At the r²SCAN linear response level, Fe2NiH (I4mm) (transition: Curie) shows a MFA Curie temperature from linear-response Jij of 2211 K, a paramagnetic Curie temperature θp from linear-response theory of 2201 K, an energy width of the spin-wave dispersion from a linear-response (LR) calculation of 654 meV and a spin-wave stiffness D from linear response of 515 meV Å².

At the r²SCAN linear response level, Fe3Co9Si4 (I4/mmm) (transition: Curie) shows a MFA Curie temperature from linear-response Jij of 2043 K, a paramagnetic Curie temperature θp from linear-response theory of 1724 K, an energy width of the spin-wave dispersion from a linear-response (LR) calculation of 953 meV and a spin-wave stiffness D from linear response of 637 meV Å².